According to r²SCAN, ordered AlAs0.5Sb0.5 (R3m, No. 160) (+0.8% equibiaxial strain in (0001)) (remark: doubtful: it includes the strain energy of another functional's geometry) has a strain energy of 4.591 meV atom⁻¹. At the PET-MAD-S 1.6 (machine-learned potential) level, Ag2InScF6 (Fm-3m) shows a ΔH_f of -2.36 eV/atom. According to TPSS, lead hafnate (PbHfO3) (Amm2, No. 38) (remark: doubtful: it includes the strain energy of another functional's geometry) has a ΔH_f of -2.64 eV/atom. At the GGA-PBEsol level, PZT 50/50 (Pb2ZrTiO6) (Pmm2, No. 25) (remark: doubtful) shows a m_e* of 0.85 mₑ.